[HSE06 on r2SCAN geometries] heavily cerium-doped ZnO (P63mc, 2.78% of the zinc replaced, 1.2×10²¹ dopant atoms/cm³), q = 0 dopants in a periodic supercell, undoped-host r2SCAN lattice parameters, site symmetry C_s, scalar-relativistic (remark: this method missed its lab check; another form is close in energy, and other methods may prefer it): ε_F − ε_v = 3.655 eV, optical band gap widening = 1.272 eV, electron optical mass = 0.442 m_0, plasma energy E_p without background dielectric screening = 1.91 eV
[TASK on r2SCAN geometries] tungsten-doped Zn₂SnO₄ (P₄₁₂₂) (W on 3.12% of Zn sites, 7.7 × 10²⁰ W atoms per cm³), periodically repeated neutral dopants, site with 6 O neighbors and point symmetry 2, r2SCAN lattice constants of the pristine host, no SOC (remark: the same calculation in HSE06 missed its lab check): ε_F − ε_v = 3.755 eV, optical band gap widening = 0.852 eV, electron optical mass = 0.423 m_0, plasma energy E_p without background dielectric screening = 1.59 eV
[r²SCAN] BAs (F-43m) at 6.25% Ge occupancy of the B site (2.3×10²¹ Ge atoms per cm³), periodically doped with neutral impurities, r2SCAN cell parameters from before doping, excluding SOC (remark: the same calculation in HSE06 missed its lab check; the Fermi level is uncertain): ε_F − ε_v = 1.657 eV
[TASK on r2SCAN geometries] In2O3 (Ia-3) with Ce on 3.12% of the In sites (9.5×10²⁰ cm⁻³), periodic array of neutral dopants, site beside 6 O, at the undoped r2SCAN lattice, site symmetry 2, no spin-orbit coupling (remark: the same calculation in HSE06 missed its lab check; another form is close in energy, and other methods may prefer it; dopant states pin the Fermi level, so the carrier count is an estimate): ε_F − ε_v = 3.376 eV, optical band gap widening = 0.711 eV, electron optical mass = 0.340 m_0, plasma energy E_p without background dielectric screening = 1.15 eV
[TASK on r2SCAN geometries] GaSb (F-43m) at 6.25% S occupancy of the Sb site (1.1×10²¹ S atoms per cm³), ordered doping with neutral centers, lattice parameters constrained to undoped r2SCAN+rVV10 values, excluding spin-orbit coupling (remark: the same calculation in HSE06 missed its lab check; the band is ill-defined at some k-points; the Fermi level is uncertain; the sampled k-points may miss some valleys): ε_F − ε_v = 1.381 eV, optical band gap widening = 0.566 eV
[LAK on r2SCAN geometries] orthorhombic Pmc2₁ MgZnO₂ with Si at 1.3×10²¹ cm⁻³ on 6.25% of Zn sites, periodically doped ordered alloy, neutral impurities, r2SCAN cell parameters from before doping, excluding SOC (remark: the same calculation in HSE06 missed its lab check): ε_F − ε_v = 4.272 eV, optical band gap widening = 1.445 eV, electron optical mass = 0.606 m_0, plasma energy E_p without background dielectric screening = 2.45 eV
[TASK on r2SCAN geometries] InGaZnO4 (R3m) with Ta on 11.1% of the Zn sites (1.4×10²¹ cm⁻³), crystal with Ga and Zn in separate layers, periodic array of neutral dopants, at the undoped r2SCAN lattice, site symmetry m, no spin-orbit coupling (remark: the same calculation in HSE06 missed its lab check; another form is close in energy, and other methods may prefer it): ε_F − ε_v = 4.477 eV, optical band gap widening = 1.809 eV, electron optical mass = 0.640 m_0, plasma energy E_p without background dielectric screening = 2.42 eV